Formula	Space group	Case	Method	Remark	Result
ZrCu2Cd	Fm-3m	-	MS2	-	electronic DOS in a window of about ±0.2 eV centered on the Fermi energy 0.339 states/eV per atom; mean magnitude of the group velocity on the Fermi surface 5.716 10⁵ m/s
Sn2GeSi	Pmm2	-	DFT-PBE	-	ΔEf 0.12 eV/atom
NbS2	P63/mmc	on the lattice of NbSe2	rev-vdW-DF2	-	electronic DOS in a window of about ±0.2 eV centered on the Fermi energy 1.045 states/eV per atom
YMn2GeC	Cmcm	spins alternating (100) planes	DFT-PBE	-	electronic DOS in a window of about ±0.4 eV centered on the Fermi energy 0.766 states/eV per atom; largest on-site spin moment 1.459 μ_B
ZrNiSi2	Pmn21	+0.75% biaxial strain in the (100) plane	DFT-PBE	-	V/N 14.6 Å³/atom
CuAu-ordered InGaSb2	P-4m2	+3.6% shear strain between [110] and [001]	DFT-PBE	-	strain energy 3.910 meV per atom; σ_shear 1.039 GPa
WMoN2	P63/mmc	+3% biaxial strain in the (0001) plane	vdW-DF-cx	-	electronic DOS in a window of about ±0.2 eV centered on the Fermi energy 0.394 states/eV per atom
LaPd2Ge2	I4/mmm	+1% uniaxial strain along [100]	SevenNet-0 (machine-learned potential)	-	V/N 19.9 Å³/atom
HfZrTi2Se8	C222	-	SevenNet-l3i5+D3(BJ) (machine-learned potential)	doubtful: it relaxed to a cell whose proportions differ from the given one's by over 8%; without LO-TO splitting	highest phonon wavenumber at q = 0 (without LO–TO splitting) 265 cm⁻¹
Au4In3Sn	Pmm2	+1.5% biaxial strain in the (010) plane	revTPSS	doubtful: the k-mesh, or the interpolation on it, may be too coarse	electronic DOS in a window of about ±0.2 eV centered on the Fermi energy 0.314 states/eV per atom
SrBaRu2O6	Fm-3m	at 8 GPa	AM05	doubtful	electronic DOS in a window of about ±0.2 eV centered on the Fermi energy 0.708 states/eV per atom
monoclinic InSe	-	+0.75% biaxial strain in the (010) plane	PBE+D3	doubtful: it relaxed to a cell whose proportions differ from the given one's by over 8%	lowest zone-centre optic mode frequency (negative when imaginary) 53.93 cm⁻¹